crystal; symmetry; functional; remark; result
Ag₃TiF₇; R3m; r2SCAN; -; static dielectric constant 9.2
Au2AgBi3In2; C222; PBEsol; -; theoretical band gap 0.00 eV
Ti₃MoSi₂; Cmmm; r2SCAN; -; "electron-phonon coupling strength λ 0.590; electron mean free path (EMFP) at 300 K 2.450 nm"
ScNbS₄; P2/c; r2SCAN; -; electron band mass 0.38 m_e
Sn₂Zn₂Se₃Te; Cm; HSE06; -; theoretical minimum direct energy gap 1.275 eV
Mg₂Cd₂Zn₂Se₅S; C2; r2SCAN; -; static dielectric constant 8.6
FrBrCl; C2/m; r2SCAN; doubtful; hole conductivity effective mass (directional harmonic mean) 1.461 m_e
Zr₂AuC; R3̄m; WC; -; "density of electronic states g(E) within roughly 0.2 eV on either side of the Fermi level 0.871 states/eV per atom; mean magnitude of the group velocity on the Fermi surface 2.801 10⁵ m/s"